Simulation summary

With DFT (r2SCAN), we obtain for the recoil ejection of Cl from the surface of initially bare Si(100), with buckled dimers (p(2×2)), then modified (added HCl: 1.7 per nm²) (kick along the outward normal to the Cl atom, which has 1 Cl-Si bond to the surface and is outermost, 1.18 nm² cell at 0 K) a length of its Cl-Si bond to the surface (before the kick) of 2.07 Å and a Bader charge of the kicked Cl (before the kick) of -0.75 e.